According to DFT-PBEsol, InAuMg in #216 has a volume of 22 Å3/atom. According to DFT-PBEsol, Hf4C2SbTe in #187 has a formation enthalpy of -0.9 eV/atom. According to DFT-r2SCAN, BeInAlTe3Se in P1 has a formation enthalpy of -0.6 eV/atom. At the DFT (LDA) level, Ni4CaO8 in #166 (+1.5% biaxial strain parallel to (0001), zero out-of-plane strain) shows a density of electronic states g(E) within roughly 0.4 eV on either side of the Fermi level of 0.533 states/eV per atom, a spin polarization P close to the Fermi level of 19.32 % and a maximum local spin moment of 1.381 μB. At the DFT-PBEsol level, CuNi4AlP in P4/mmm (on the lattice of PdNi4AlP) shows a density of electronic states g(E) within roughly 0.2 eV on either side of the Fermi level of 0.449 states/eV per atom. At the PET-OMat-S (machine-learned potential) level, L12 CoNi3 ((001)-plane biaxial strain: +1.6%) shows a softest optical mode frequency at q = 0 (negative if unstable) of 182.2 cm⁻¹. According to DFT-r2SCAN, Al3Ga2N3P2 in #160 (at 5 GPa) has a volume strain εV of -3.491 %. According to DFT-r2SCAN, low-pressure Mg3BN3 ((11-20)-plane biaxial strain: +1%) has an elastic strain energy of 1.423 meV atom⁻¹ and an average in-plane stress (tensile positive) of 2.005 GPa. According to SOGGA, Al5Ru3 in #35 has a density of electronic states g(E) within roughly 0.2 eV on either side of the Fermi level of 0.283 states/eV per atom. According to HISS, In2Ga2AlAs5 in I-4m2 has a volume of 25 Å3/atom. At the SevenNet-l3i5 (machine-learned potential) level, Ba4OSe3 in #166 shows a bulk elastic modulus of 35 GPa. According to DFT-PBEsol, AlGa2In3P6 in #21 has an electron effective mass m* of 0.11 mₑ.